First-principles data

According to optB88-vdW//rev-vdW-DF2, the surface reaction cyclo[CCH2CHCHCHCHCHCH](ads) → cyclo[CCH2CCHCHCHCHCH](ads) + H(ads) on PtSi(011) (Si termination, b < a < c setting) (remark: the same calculation in rev-vdW-DF2 missed its lab check) has an activation barrier from the adsorbed reactant of 1.61 eV.

According to DFT (PBEsol), the Au solute atom at the (111) surface of nickel (space group Fm-3m, cubic) ((557) vicinal, no reconstruction, ⟨110⟩/{100} steps, terrace width 12.0 Å, Au terrace adatom (fcc hollow), Au–Au separation 7.3 Å along the step direction) (remark: converged only to about 0.04 eV) has a change in the work function from the clean surface's of -0.21 eV.

At the rev-vdW-DF2 level, Al(hfac)I adsorbed on Al-terminated θ-CuAl2(001) (hfac: hexafluoroacetylacetonate) (remark: this method missed its lab check) shows a formation energy (against Al(s), HI(g), H2O(g), CH4(g), HF(g) and H2(g)) of 4.64 eV.

At the DFT (r2SCAN) level, Cu diffusion by exchange with a vacancy in vanadium nitride (space group P-6m2, hexagonal) (V-site substitutional–vacancy pair, vacancy also on the V site) (remark: this method missed its lab check; a structure wasn't relaxed in its final electronic state) shows an activation energy of diffusion at a fixed vacancy concentration of 1.93 eV.

At the DFT (r2SCAN) level, interstitial O at the MoSi2(110)/TaN(0001) coincidence interface (tetragonal MoSi2, Ta-terminated WC-type TaN) (most stable interstitial site, 0.71 nm² per solute atom, 4:9 coincidence of surface unit cells, 0.1° in-plane rotation, strain in TaN of 2.8% and 2.5%) (remark: not checked against measurements; an idealized interface, with no sites tried inside the TaN) shows a segregation energy from an interstitial site in bulk MoSi2 (negative if bound) of -4.41 eV.

According to PBEsol + a wind-force scattering model, the vacancy-mediated jump of one Hf solute atom into an adjacent vacant Ru site in ruthenium (space group P6_3/mmc, hexagonal) (2.7 Å hop along (1, 1, 0) in fractional coordinates) (remark: the same calculation in r2SCAN missed its lab check; its sign is often wrong in transition metals) has an electron-wind coefficient K, the wind's effective charge times the resistivity (negative if pushed along the electron flow) (current along the jump) of 54 μΩ cm.

At the r2SCAN+rVV10//rev-vdW-DF2 level, CHCHCHCHCH adsorbed on Mo(110) (remark: the same calculation in rev-vdW-DF2 missed its lab check) shows a formation energy (against CH4(g) and H2(g)) of 3.42 eV.

At the r2SCAN+rVV10 level, polar o-ZrO2 with 6.25% of the cations replaced by Y and 1.56% of the O sites left vacant as compensation ((001) film, -1% biaxial strain, one Zr30Y2O63 SQS) shows an effective coordination number of Y of 6.4, a mean bond length of Y of 2.252 Å, an effective coordination number of Zr of 6.7, a mean bond length of Zr of 2.137 Å, an effective coordination number of O of 3.4 and a mean bond length of O of 2.140 Å.

According to ωB97M-V/C-PCM//B3LYP-D4, the aqueous cleavage of the Si-C bond of Si(OH)3-CH=CH2 (a cluster model of a low-k film, as made or after a plasma) by water (alternative direct route with no adduct rather than the lowest route found, in neat water with 3 additional explicit waters) (remark: this method missed its lab check) has a Gibbs energy barrier at 25 °C (largest rise from the reactants or any minimum reached first) of 181.7 kJ/mol.

At the ωB97M-V//ωB97X-D3(BJ) level, the gas-phase reaction Ru(C2H5)Cp(CO) + Si(OH)(NH2)3 → RuH(OSi(NH2)3)(C2H5)Cp(CO) (second reactant: a molecular model of a silanol on nitride; surface modeled: silicon nitride) shows a Eckart tunneling factor at the highest transition state (100 °C) of 2.2, a Eckart tunneling factor at the highest transition state (200 °C) of 1.6, a Eckart tunneling factor at the highest transition state (300 °C) of 1.4 and a Eckart tunneling factor at the highest transition state (400 °C) of 1.3.

At the RPBE//rev-vdW-DF2 level, the Al[N(CH3)2]2Br adsorbate on the Al-terminated Al3Ta(110) slab (remark: the same calculation in rev-vdW-DF2 missed its lab check on binding energies) shows a harmonic free energy of adsorption at 10 Pa (200 °C) of 0.04 eV, a harmonic free energy of adsorption at 10 Pa (300 °C) of 0.36 eV and a harmonic free energy of adsorption at 10 Pa (400 °C) of 0.68 eV.

At the ωB97M-V/SMD//B3LYP-D4 with 12 explicit outer waters level, [MnF4(H2O)2]⁻ in aqueous solution (octahedral coordination, spin multiplicity 5) shows a total intrinsic atomic orbital charge on the outer waters of -0.11 e.

At the HISS level, Pt_i in hexagonal gallium nitride (total magnetic moment 0 μB for q = +2 and 1 μB for q = +1) (remark: such values missed their lab check) shows a vertical emission energy if radiative (electron capture at charge +2) of 2.26 eV and a vertical photoionization energy (hole release from charge +2) of 1.80 eV.

At the r2SCAN with semicore states level, a Zn atom (bonded to 4 O at 1.90 to 2.08 Å) (the lower in coupling of 2 such) in amorphous oxide with a metal composition of In:Ga:Zn = 2:1:2 (pristine, quenched model 4) (remark: such values missed their lab check; a learned potential made the glass; the sign means little, as η is near 1) shows a quadrupole coupling C_Q of ⁶⁷Zn of 25.4 MHz.

At the TASK on r2SCAN geometries level, InGaZnO4 (space group R3m) doped with 3.1×10²¹ cm⁻³ Zr on 25% of the Zn sites (layered Ga/Zn ordering, periodically repeated neutral impurities, r2SCAN lattice of the pure host crystal, spin-orbit coupling not included) (remark: not checked against measurements) shows a dopant scattering potential for electrons (rms matrix element times cell volume, between states 1.12 Å⁻¹ apart and 2.69 eV from the band edge) of 24 eV Å³.

According to B2GP-PLYP-D3(BJ)//ωB97X-D3(BJ), the gas-phase dissociative electron attachment e⁻ + AlMe(OiPr) → AlMe + OiPr⁻ (remark: not checked against measurements) has a thermochemical threshold energy at 0 K of 1.74 eV.

At the HSE06 on r2SCAN+rVV10 geometries level, HfO2 + 12.5 at.% Te (cation basis), orthorhombic Pbca, antipolar (fully relaxed, single Hf28Te4O64 SQS) (remark: not checked against measurements) shows a calculated band gap (counting any defect levels) of 4.34 eV.

At the r2SCAN+rVV10 level, EtNH2 adsorbed on bare RuAl(110) (associative (non-dissociative) adsorption at 1.00 nm⁻²) shows a net Bader charge on the adsorbate of 0.11 e and a work function change on adsorption of -1.12 eV.

At the ωB97X-D3(BJ) level, the gas-phase abstraction reaction of H atoms with RhCl3 to give RhCl2 and HCl (remark: a ground state's spin is unsure) shows a Rh-Cl distance (reacting bond in the first reactant) of 2.16 Å, a Rh-Cl Mayer bond order (reacting bond in the first reactant) of 1.09 and a Hirshfeld charge on the Rh in the first reactant of 0.47 e.

According to HSE06 on r2SCAN geometries, a Zn atom (neighbours O at 1.94, 2.01, 2.06 and 2.13 Å; H at 1.91 Å; nearest metal Zn at 2.99 Å; 1.91 Å from the defect) at interstitial H (charge -1; as H on metal; nearest metals Zn at 1.9 Å, In at 1.9 Å, In at 2.1 Å, In at 3.2 Å and In at 3.3 Å) in amorphous In-Ga-Zn oxide (In:Ga:Zn = 2:2:1) (remark: such values missed their lab check; a learned potential made the glass; usually not the lowest form at this charge; the sign means little, as η is near 1) has a quadrupole coupling C_Q of ⁶⁷Zn of -18.9 MHz and a field-gradient asymmetry η of 0.94.

According to PBEsol + Landauer transport, Cu at the Σ11 [1-10] symmetric tilt grain boundary with (113) boundary plane in fcc Ir (Ir-site substitution, solute areal density 2.72 nm⁻²) (remark: the same calculation in r2SCAN missed its lab check on pure metals' clean boundaries; may not be converged) has a specific resistance added to the clean boundary's of 0.14 fΩ m², a specific resistance of 0.419 fΩ m², a mean electron reflection probability of 46.2 % and a Landauer conductance per area of 1.103 ×10¹⁵ S/m².

According to PBEsol ΔSCF on r2SCAN+rVV10 geometries, a Cl atom (bonded to Hf; accepting an H bond from O; Cl-Hf 2.47 Å; one of 2 alike) of intact adsorbed HfCl4 on a-Al2O3 functionalized with OH at 7.2 groups/nm² (at a coverage of 0.90/nm²) (remark: not checked against measurements; one small patch, and a learned potential made the glass; the surface is metastable, as it has a lower form; a bond of the surface opens) has a core-level Cl 2p3/2 binding-energy shift (relative to Cl bonded to Hf in gaseous HfCl4) of -3.18 eV.

At the HSE06 on r2SCAN geometries level, an O atom (bonded to 2 Ga and 1 Zn at 1.83 to 1.93 Å) in a-InGaZnO4 obtained at a quenching rate of 3 K ps⁻¹ (pristine, quenched model 7) (remark: such values missed their lab check; a learned potential made the glass) shows a quadrupole coupling C_Q of ¹⁷O of 6.24 MHz.

According to DFT (r2SCAN), aluminum arsenide (space group F-43m, cubic) (tensile axis ∥ [100], all other σij = 0) has a volume change (at 15% tensile strain) of 6.9 %, a volume change (at 17.5% tensile strain) of 8.4 %, a volume change (at 20% tensile strain) of 10.1 %, a volume change (at 22.5% tensile strain) of 11.9 %, a volume change (at 25% tensile strain) of 13.8 % and a volume change (at 27.5% tensile strain) of 15.8 %.

At the B2GP-PLYP-D3(BJ)//ωB97X-D3(BJ) level, the gas-phase ion-pair dissociation e⁻ + OsO2F → OsOF⁺ + O⁻ + e⁻ (remark: not checked against measurements; a ground state's spin is unsure) shows a thermochemical threshold energy at 0 K of 14.40 eV.

At the DFT (LDA) level, polar o-Hf0.5Zr0.5O2 with 6.25% of the cations replaced by Lu and 1.56% of the O sites left vacant as compensation (ε_biax = +2%, (001) film, one Hf15Zr15Lu2O63 SQS, monodomain, axes: 1 long, 3 along P (P = 0 in fluorite)) (remark: not checked against measurements) shows a piezoelectric constant e33 of -1.95 C/m², a piezoelectric constant e31 of -1.87 C/m², a piezoelectric constant e32 of -1.57 C/m², a piezoelectric constant e15 of -0.36 C/m² and a piezoelectric constant e24 of 0.56 C/m².

According to RPBE//rev-vdW-DF2, Ti(CH3)2(NH3)Cp2 adsorbed on N/Ti-terminated TiN(100) (remark: the same calculation in rev-vdW-DF2 missed its lab check) has a formation energy (against Ti(s), CH4(g), NH3(g) and H2(g)) of 14.22 eV.

According to ωB97X-D3(BJ), gaseous FeCp(SiH3)(CO)2⁺ (doublet, cation of: dicarbonyl(cyclopentadienyl)(silyl)iron) has a largest C-Fe-Si angle of 80 degrees and a Cp-Fe-Si angle of 111 degrees.

According to DFT (r2SCAN), the 180° domain wall on (100) in tetragonal PbTiO3 (held at its room-temperature lattice) (remark: the same calculation in r2SCAN+rVV10 missed its lab check) has a wall width 2ξ of a tanh profile of 3.6 Å.

At the r2SCAN+rVV10 level, a short-circuited TiN(111)/Hf0.5Zr0.5O2(001)/TiN(111) capacitor with a polar Pca2_1 film and Ti-terminated electrodes (8 cation planes thick, ordered alloy, rock-salt TiN strained to fit the film, abrupt single-domain model, polarization counted from cubic fluorite, with 1 O added for each outermost cation at its top interface, polarized toward the top interface) (remark: not checked against measurements; a band edge is near the Fermi level in r2SCAN+rVV10, so carriers may spill into the film) shows an out-of-plane polarization in the film's middle as a share of the bulk's of 89 %.

At the HSE06 ΔSCF level, a Hf atom (bonded to 8 O at 2.07 to 2.50 Å; 4.8 Å into the amorphous HfO2 from the SiO2/HfO2 interface nearest the channel's lower face) in a stack of Al-incorporated HfO2/SiO2 on Si(001) (remark: atoms' shifts narrowly missed their lab check; one small model of the interface; a final state kept from drawing electrons into an empty level; the frozen core made Hf's shifts 21% too large in test molecules) shows a core-level Hf 4f binding-energy shift (relative to the mean line inside the amorphous HfO2) of 0.20 eV.

According to optB88-vdW//r2SCAN+rVV10, the reaction Mo(cht)(CO)3 → Mo(cht)(CO)2* + CO (Mo(cht)(CO)3 = tricarbonyl(cycloheptatriene)molybdenum) at a full inhibitor layer of (dimethylamino)trimethylsilane (bound by SiMe3(NMe2) + H* → SiC3H9* + C2H7N; 2.8 per nm²) on amorphous SiO2 with 4.1 OH per 100 Å² of surface (cell footprint 1.45 nm²) (remark: not checked against measurements; a spectator ligand has slipped on or left its metal; from a constrained structure, not a true saddle; one patch of a glass that a learned potential made; the slab has a lower form) has a transition-state energy (relative to the separated reactants) of 2.18 eV, an activation barrier (from the adsorbed state) of 3.02 eV and a shift of the transition-state energy by the inhibitor (inhibited less uninhibited surface, each at its best site) of 1.77 eV.